Relaxed structures from a DFT study of the aqueous equilibrium [Zr(OH)4(H2O)2] + C6H13NO4 ⇌ [Zr(C6H10NO4)(OH)(H2O)2] + 3 H2O; ligand, in any protonation state: bicinate

They can include metastable forms and fragments. Learned potentials proposed many of the starting structures.

A dissolved species (6 C, 13 H, 1 N, 6 O and 1 Zr atoms, singlet), relaxed in B3LYP-D4 in a continuum of water:
27
pbc="F F F"
Zr -0.393 0.253 -1.687
N 0.067 0.297 0.773
C -1.197 0.843 1.333
C -2.385 0.149 0.663
O -2.122 0.001 -0.719
C 0.319 -1.083 1.267
C 1.177 -1.881 0.311
O 0.521 -1.823 -0.971
C 1.23 1.177 0.992
C 2.182 1.181 -0.203
O 1.656 0.817 -1.331
O 3.348 1.559 -0.078
H -1.22 1.915 1.092
H -1.234 0.734 2.431
H -3.293 0.756 0.823
H -2.575 -0.844 1.109
H 0.796 -1.05 2.261
H -0.646 -1.591 1.373
H 1.242 -2.925 0.648
H 2.198 -1.478 0.221
H 0.88 2.215 1.097
H 1.78 0.916 1.91
O -0.571 -0.777 -3.398
O -0.696 2.132 -2.34
H -0.526 -1.735 -3.524
H -1.559 2.564 -2.414
H 1.021 -2.322 -1.637

A dissolved species (6 C, 13 H, 1 N, 6 O and 1 Zr atoms, singlet), relaxed in B3LYP-D4 in a continuum of water:
27
pbc="F F F"
Zr 0.393 0.94 -1.396
N -0.111 -0.458 0.714
C -0.128 -1.843 0.196
C 1.028 -2.024 -0.787
O 1.047 -0.939 -1.698
C -1.427 0.056 1.146
C -1.438 1.579 1.012
O -0.928 1.942 -0.258
C 0.955 -0.225 1.703
C 2.046 0.747 1.255
O 1.927 1.264 0.074
O 2.983 1 2.019
H -1.078 -1.985 -0.337
H -0.075 -2.589 1.01
H 0.91 -2.981 -1.324
H 1.993 -2.067 -0.247
H -1.672 -0.252 2.179
H -2.185 -0.368 0.473
H -2.468 1.955 1.141
H -0.817 2.042 1.803
H 0.534 0.172 2.64
H 1.454 -1.171 1.967
O 1.219 2.102 -2.802
O -1.473 0.241 -2.542
H -1.531 -0.686 -2.828
H 1.193 3.064 -2.909
H -2.351 0.484 -2.205

A dissolved species (6 C, 15 H, 1 N, 7 O and 1 Zr atoms, singlet), relaxed in B3LYP-D4 in a continuum of water:
30
pbc="F F F"
Zr -1.131 -0.414 0.829
N 0.623 0.15 -0.905
C 1.135 1.519 -0.671
C 1.459 1.718 0.794
O 0.295 1.394 1.582
C -0.111 0.049 -2.188
C -0.971 -1.21 -2.169
O -1.599 -1.332 -0.915
C 1.704 -0.853 -0.803
C 1.765 -1.557 0.549
O 0.713 -1.457 1.291
O 2.768 -2.209 0.857
H 0.349 2.228 -0.966
H 2.028 1.718 -1.29
H 2.264 1.055 1.139
H 1.761 2.755 0.992
H 0.58 0.056 -3.051
H -0.758 0.934 -2.261
H -0.359 -2.109 -2.368
H -1.719 -1.148 -2.981
H 2.685 -0.405 -1.025
H 1.546 -1.649 -1.544
O -2.165 1.312 0.491
O -2.475 -1.745 1.601
O -1.214 -0.121 3.184
H -2.846 -2.385 0.977
H -2.027 -0.421 3.619
H -3.026 1.252 0.052
H -0.308 2.157 1.582
H -0.966 0.721 3.598

A dissolved species (6 C, 15 H, 1 N, 7 O and 1 Zr atoms, singlet), relaxed in B3LYP-D4 in a continuum of water:
30
pbc="F F F"
Zr 0.403 -0.548 -1.024
N -0.723 0.575 0.883
C -0.318 1.996 0.798
C -0.348 2.429 -0.664
O 0.218 1.408 -1.457
C -0.212 -0.099 2.101
C 1.275 -0.389 1.938
O 1.503 -0.951 0.665
C -2.174 0.393 0.745
C -2.494 -0.925 0.051
O -3.601 -1.455 0.175
O -1.547 -1.399 -0.696
H 0.71 2.075 1.175
H -0.962 2.633 1.43
H -1.383 2.627 -0.997
H 0.214 3.373 -0.779
H -0.752 -1.052 2.203
H -0.42 0.505 3.002
H 1.87 0.535 2.063
H 1.594 -1.083 2.737
H -2.693 0.452 1.716
H -2.591 1.183 0.103
O 0.961 -2.866 -1.209
O 2.624 -0.303 -1.755
O 0.203 -1.034 -3.04
H 1.7 -3.184 -0.666
H 1.119 -3.197 -2.107
H 2.819 -0.616 -2.653
H 3.304 -0.686 -1.177
H -0.301 -0.393 -3.563

A dissolved species (6 C, 13 H, 1 N, 6 O and 1 Zr atoms, singlet), relaxed in B3LYP-D4 in a continuum of water:
27
pbc="F F F"
Zr 1.279 0.561 1.033
N -0.699 -0.27 -0.315
C -1.837 0.033 0.586
C -1.475 -0.379 2.013
O -0.151 0.038 2.305
C -0.729 0.504 -1.576
C 0.655 0.552 -2.198
O 1.606 1.061 -1.225
C -0.539 -1.716 -0.563
C 0.899 -2.206 -0.413
O 1.718 -1.397 0.172
O 1.208 -3.334 -0.812
H -2.766 -0.463 0.252
H -1.999 1.12 0.551
H -2.188 0.083 2.717
H -1.546 -1.473 2.142
H -1.056 1.526 -1.34
H -1.445 0.07 -2.296
H 0.666 1.202 -3.083
H 1.015 -0.442 -2.495
H -1.129 -2.289 0.168
H -0.915 -1.995 -1.56
O 0.904 2.549 0.928
O 2.968 0.439 2.111
H 0.475 3.024 1.654
H 3.427 1.171 2.547
H 1.656 2.029 -1.3

A dissolved species (6 C, 15 H, 1 N, 7 O and 1 Zr atoms, singlet), relaxed in B3LYP-D4 in a continuum of water:
30
pbc="F F F"
Zr -0.799 -0.482 1.87
N 0.18 -0.407 -0.467
C 0.986 0.821 -0.696
C 1.488 1.08 -2.117
O 0.506 1.631 -2.994
C -1.068 -0.469 -1.268
C -2.047 0.573 -0.731
O -2.065 0.508 0.686
C 1.016 -1.613 -0.551
C 1.737 -1.868 0.775
O 1.146 -1.391 1.828
O 2.78 -2.524 0.813
H 1.859 0.762 -0.031
H 0.402 1.693 -0.371
H 2.352 1.764 -2.043
H 1.843 0.155 -2.594
H -0.885 -0.33 -2.345
H -1.494 -1.471 -1.121
H -1.763 1.591 -1.049
H -3.053 0.37 -1.136
H 0.371 -2.489 -0.722
H 1.749 -1.582 -1.371
O -1.621 -2.299 1.678
O 0.459 1.501 2.243
O -1.355 -0.152 3.779
H -2.447 -2.525 1.23
H -1.23 0.651 4.303
H 0.127 2.324 1.849
H 0.193 2.47 -2.623
H 0.633 1.707 3.176

A dissolved species (6 C, 13 H, 1 N, 6 O and 1 Zr atoms, singlet), relaxed in B3LYP-D4 in a continuum of water:
27
pbc="F F F"
Zr 0.584 -0.379 -1.617
N 0.161 0.153 0.799
C 0.929 -0.905 1.506
C 0.666 -2.252 0.831
O 0.672 -2.082 -0.573
C -1.293 0.052 1.092
C -2.132 0.618 -0.038
O -1.735 -0.001 -1.281
C 0.674 1.512 1.045
C 0.589 2.392 -0.201
O 0.649 3.62 -0.109
O 0.5 1.753 -1.325
H 1.994 -0.651 1.409
H 0.678 -0.938 2.581
H 1.449 -2.967 1.139
H -0.303 -2.677 1.147
H -1.529 0.57 2.037
H -1.548 -1.008 1.216
H -1.992 1.699 -0.166
H -3.199 0.429 0.142
H 0.162 2.004 1.887
H 1.744 1.453 1.297
O -0.065 -0.926 -3.433
O 2.56 -0.215 -1.942
H -2.26 -0.804 -1.436
H -0.977 -1.023 -3.741
H 3.022 0.571 -2.267

A dissolved species (6 C, 13 H, 1 N, 6 O and 1 Zr atoms, singlet), relaxed in B3LYP-D4 in a continuum of water:
27
pbc="F F F"
Zr 0.921 -0.277 1.413
N -0.408 0.102 -0.77
C -1.046 1.417 -0.547
C -0.035 2.358 0.108
O 0.586 1.693 1.192
C -1.345 -1.042 -0.789
C -0.601 -2.305 -0.355
O 0.143 -2.033 0.818
C 0.53 0.102 -1.904
C 1.998 -0.079 -1.521
O 2.264 -0.251 -0.267
O 2.862 -0.06 -2.405
H -1.44 1.848 -1.485
H -1.889 1.263 0.141
H 0.734 2.669 -0.624
H -0.55 3.271 0.452
H -1.81 -1.178 -1.782
H -2.142 -0.829 -0.063
H -1.326 -3.118 -0.178
H 0.085 -2.645 -1.155
H 0.283 -0.706 -2.61
H 0.454 1.041 -2.473
O 2.355 -0.671 2.753
O -0.824 -0.194 2.904
H 2.993 -0.076 3.172
H -1.332 0.627 3.013
H -1.459 -0.927 2.963

A dissolved species (6 C, 15 H, 1 N, 7 O and 1 Zr atoms, singlet), relaxed in B3LYP-D4 in a continuum of water:
30
pbc="F F F"
Zr -0.589 -1.127 1.383
N 0.45 0.638 -0.23
C 1.094 0.205 -1.502
C 0.253 -0.562 -2.508
O -0.144 -1.871 -2.083
C 1.528 1.194 0.64
C 1.114 1.258 2.101
O 0.62 -0.004 2.498
C -0.598 1.642 -0.488
C -1.701 1.685 0.562
O -1.843 0.627 1.289
O -2.435 2.676 0.642
H 1.959 -0.416 -1.231
H 1.492 1.095 -2.024
H -0.663 -0.019 -2.785
H 0.865 -0.651 -3.421
H 2.388 0.514 0.56
H 1.845 2.187 0.273
H 0.345 2.035 2.272
H 1.992 1.539 2.708
H -1.117 1.394 -1.426
H -0.171 2.651 -0.614
O -1.523 -2.181 2.79
O 0.716 -2.386 0.455
O -2.011 -1.688 -0.313
H 1.674 -2.297 0.565
H -1.743 -3.121 2.861
H -2.734 -1.071 -0.506
H 0.403 -2.161 -1.312
H -1.466 -1.786 -1.154

A dissolved species (6 C, 15 H, 1 N, 7 O and 1 Zr atoms, singlet), relaxed in B3LYP-D4 in a continuum of water:
30
pbc="F F F"
Zr -1.072 0.395 -1.45
N 0.691 -0.007 0.315
C 1.062 1.152 1.194
C -0.022 1.819 2.033
O -0.92 2.645 1.306
C 0.18 -1.13 1.149
C -0.341 -2.283 0.321
O -1.352 -1.756 -0.562
C 1.926 -0.412 -0.403
C 1.698 -0.976 -1.797
O 2.584 -1.63 -2.352
O 0.573 -0.667 -2.351
H 1.847 0.805 1.89
H 1.512 1.915 0.544
H -0.58 1.084 2.638
H 0.512 2.471 2.742
H 0.975 -1.497 1.821
H -0.639 -0.748 1.77
H 0.447 -2.769 -0.274
H -0.79 -3.038 0.983
H 2.523 -1.118 0.197
H 2.547 0.483 -0.562
O -2.198 0.034 -3.05
O -2.427 0.837 -0.004
O -0.387 2.255 -1.667
H -1.587 2.058 0.873
H -1.633 -2.431 -1.201
H -2.03 -0.49 -3.845
H -2.822 0.201 0.609
H -0.278 2.796 -0.866

A dissolved species with 12 outer waters (6 C, 39 H, 1 N, 19 O and 1 Zr atoms, singlet), relaxed in B3LYP-D4 in a continuum of water:
66
pbc="F F F"
Zr -0.269 0.759 -0.433
N 1.601 1.252 -2.024
C 2.037 2.661 -1.871
C 2.181 2.996 -0.403
O 0.956 2.656 0.262
C 1.002 1.02 -3.359
C 0.27 -0.313 -3.347
O -0.411 -0.479 -2.115
C 2.709 0.313 -1.743
C 2.671 -0.285 -0.346
O 1.594 -0.098 0.335
O 3.64 -0.945 0.057
H 1.262 3.302 -2.313
H 2.983 2.838 -2.412
H 2.989 2.426 0.077
H 2.392 4.066 -0.266
H 1.769 1.049 -4.153
H 0.291 1.836 -3.539
H 0.972 -1.154 -3.489
H -0.44 -0.343 -4.191
H 3.688 0.793 -1.9
H 2.666 -0.539 -2.435
O -1.451 2.177 -1.255
O -1.427 -0.764 0.35
O -0.897 1.505 1.648
H -1.857 -1.436 -0.209
H -1.533 0.962 2.167
H -2.285 1.983 -1.742
H 0.342 3.442 0.243
H -0.248 1.89 2.296
O 2.83 -2.677 2.042
H 3.204 -2.102 1.333
H 2.599 -2.028 2.734
O -3.852 1.542 -2.491
H -3.626 0.588 -2.655
H -3.975 1.928 -3.371
O -2.485 -0.438 2.709
H -3.453 -0.423 2.724
H -2.207 -0.705 1.781
O -0.476 -1.387 4.35
H -0.482 -2.355 4.167
H -1.255 -1.05 3.853
O -0.16 -3.185 -1.638
H -0.225 -2.21 -1.794
H 0.122 -3.247 -0.699
O 0.915 2.327 3.472
H 0.523 2.451 4.349
H 1.307 1.416 3.49
O 0.231 -3.003 1.119
H 1.162 -2.824 1.398
H -0.208 -2.131 1.016
O -2.963 -0.983 -2.862
H -3.239 -1.701 -2.261
H -2.032 -0.8 -2.569
O 1.728 -0.26 3.187
H 1.614 -0.24 2.213
H 0.912 -0.69 3.551
O -2.82 -3.044 -0.972
H -1.903 -3.3 -1.239
H -3.128 -3.733 -0.366
O -0.897 4.519 -0.14
H -1.294 3.73 -0.605
H -1.472 4.685 0.623
O -0.494 -4.057 3.537
H -1.388 -4.428 3.513
H -0.312 -3.756 2.611

A dissolved species with 12 outer waters (6 C, 39 H, 1 N, 19 O and 1 Zr atoms, singlet), relaxed in B3LYP-D4 in a continuum of water:
66
pbc="F F F"
Zr 0.161 -0.146 -0.159
N 1.551 0.468 -2.16
C 2.101 1.833 -1.998
C 2.632 2.001 -0.591
O 1.586 1.658 0.332
C 0.593 0.398 -3.286
C -0.184 -0.909 -3.19
O -0.465 -1.199 -1.834
C 2.633 -0.533 -2.285
C 2.944 -1.261 -0.986
O 2.072 -1.168 -0.046
O 3.985 -1.931 -0.9
H 1.284 2.548 -2.161
H 2.889 2.032 -2.745
H 3.487 1.341 -0.385
H 2.954 3.037 -0.414
H 1.107 0.488 -4.26
H -0.092 1.249 -3.179
H 0.387 -1.746 -3.631
H -1.12 -0.819 -3.768
H 3.555 -0.077 -2.677
H 2.341 -1.317 -2.999
O -1.161 1.381 -0.464
O -1.126 -1.532 0.725
O 0.364 0.114 2.104
H -1.789 -1.923 0.129
H -0.409 -0.147 2.649
H -1.98 1.203 -0.979
H 1.027 2.479 0.473
H 0.758 0.919 2.543
O -2.673 1.82 1.862
H -2.102 1.661 1.071
H -2.613 0.979 2.371
O 4.126 -3.804 1.067
H 4.101 -3.062 0.411
H 4.202 -3.373 1.932
O 0.559 -3.831 -1.76
H 0.908 -4.103 -0.88
H 0.215 -2.92 -1.645
O -0.06 3.715 0.364
H -0.405 3.877 1.268
H -0.66 3.027 -0.015
O -0.135 -3.418 2.397
H 0.36 -2.928 3.07
H -0.487 -2.718 1.784
O -1.061 3.684 2.974
H -1.515 4.344 3.517
H -1.748 3.028 2.682
O -5.061 1.732 0.526
H -4.25 1.832 1.087
H -5.411 2.63 0.424
O -3.648 0.759 -1.602
H -3.95 1.13 -2.445
H -4.244 1.144 -0.91
O -2.158 -0.626 2.989
H -1.946 -1.111 2.144
H -2.486 -1.282 3.62
O -3.023 -2.004 -1.556
H -2.074 -1.806 -1.757
H -3.416 -1.106 -1.544
O 1.537 -4.769 0.672
H 2.451 -4.443 0.842
H 0.974 -4.306 1.336
O 1.222 2.25 3.465
H 1.944 2.713 3.014
H 0.438 2.844 3.368

A dissolved species with 12 outer waters (6 C, 39 H, 1 N, 19 O and 1 Zr atoms, singlet), relaxed in B3LYP-D4 in a continuum of water:
66
pbc="F F F"
Zr -0.121 0.355 0.087
N -1.374 1.267 2.002
C -1.339 2.753 1.943
C -1.19 3.176 0.493
O -0.127 2.426 -0.073
C -0.687 0.748 3.217
C 0.82 0.788 3.015
O 1.143 0.135 1.796
C -2.748 0.746 1.907
C -2.736 -0.683 1.392
O -3.722 -1.418 1.526
O -1.654 -1.042 0.786
H -0.461 3.097 2.504
H -2.236 3.184 2.417
H -2.125 2.992 -0.068
H -0.973 4.256 0.433
H -0.999 -0.295 3.367
H -0.996 1.325 4.106
H 1.189 1.829 2.995
H 1.309 0.285 3.867
H -3.282 0.804 2.87
H -3.316 1.341 1.175
O 0.869 -1.645 -0.346
O 1.723 0.797 -1.199
O -1.181 0.174 -1.643
H 1.067 -2.23 0.413
H 0.586 -2.195 -1.128
H 1.839 0.161 -1.948
H 2.545 0.778 -0.653
H -0.911 0.589 -2.49
O -0.113 1.225 -4.056
H 0.602 0.571 -3.926
H 0.176 2.041 -3.578
O 1.721 -0.861 -3.36
H 2.523 -1.106 -3.844
H 1.266 -1.705 -3.146
O -0.934 -3.734 1.37
H -0.096 -3.475 1.805
H -1.288 -2.875 1.056
O 3.5 0.91 0.849
H 2.715 0.52 1.328
H 4.272 0.374 1.082
O -0.22 -5.216 -0.838
H 0.548 -5.751 -0.587
H -0.457 -4.704 -0.023
O 1.439 -2.488 2.246
H 2.364 -2.724 2.405
H 1.407 -1.493 2.181
O 2.314 3.49 0.602
H 2.874 2.707 0.773
H 1.426 3.103 0.397
O -2.382 -2.071 -2.505
H -2.02 -1.221 -2.133
H -2.848 -2.515 -1.76
O -3.7 -3.409 -0.41
H -3.1 -4.11 -0.111
H -3.702 -2.755 0.33
O 0.146 -3.052 -2.49
H -0.803 -2.766 -2.571
H 0.105 -3.918 -2.015
O 2.979 4.348 -1.911
H 3.679 3.769 -2.25
H 2.82 4.04 -0.981
O 0.382 3.475 -2.556
H 0.188 3.079 -1.669
H 1.308 3.794 -2.466

A dissolved species with 12 outer waters (6 C, 39 H, 1 N, 19 O and 1 Zr atoms, singlet), relaxed in B3LYP-D4 in a continuum of water:
66
pbc="F F F"
Zr 0.592 -0.006 0.214
N -0.161 0.975 2.356
C 0.566 2.26 2.481
C 0.563 2.966 1.131
O 0.817 2.017 0.113
C 0.22 -0.002 3.404
C 1.623 -0.519 3.128
O 1.738 -0.796 1.748
C -1.619 1.156 2.323
C -2.266 0.075 1.476
O -3.429 -0.29 1.678
O -1.522 -0.395 0.525
H 1.601 2.035 2.767
H 0.124 2.889 3.273
H -0.407 3.457 0.941
H 1.334 3.756 1.128
H -0.491 -0.839 3.346
H 0.136 0.448 4.409
H 2.389 0.216 3.43
H 1.798 -1.432 3.723
H -2.055 1.172 3.333
H -1.869 2.109 1.836
O 0.505 -2.292 -0.223
O 2.613 -0.175 -0.786
O -0.002 0.062 -1.828
H -0.012 -2.809 0.454
H 0.15 -2.535 -1.107
H 2.721 -0.24 -1.779
H 3.278 -0.764 -0.362
H 0.598 0.52 -2.434
O 5.846 -1.012 2.898
H 5.2 -1.321 2.22
H 5.603 -1.491 3.704
O -3.062 3.262 -0.292
H -2.661 2.685 -0.989
H -2.375 3.914 -0.09
O -2.929 -1.875 -1.412
H -2.219 -2.195 -2.01
H -2.444 -1.317 -0.761
O 4.021 -1.768 0.96
H 3.969 -2.72 0.785
H 3.134 -1.512 1.363
O -4.265 0.037 -2.849
H -4.346 -0.266 -3.766
H -3.841 -0.717 -2.365
O -0.561 -2.321 -2.754
H -0.16 -2.553 -3.604
H -0.322 -1.363 -2.56
O -3.56 -3.052 1.054
H -3.633 -2.124 1.366
H -3.441 -2.927 0.089
O 1.844 2.121 -4.176
H 1.286 2.547 -3.472
H 1.255 2.028 -4.94
O 0.328 3.287 -2.234
H 0.545 2.809 -1.389
H -0.577 2.987 -2.438
O 2.918 -0.251 -3.416
H 2.368 -0.95 -3.802
H 2.516 0.6 -3.735
O -2.096 1.691 -2.309
H -1.387 1.028 -2.093
H -2.877 1.159 -2.586
O -0.923 -3.536 1.675
H -1.888 -3.41 1.482
H -0.802 -4.494 1.751
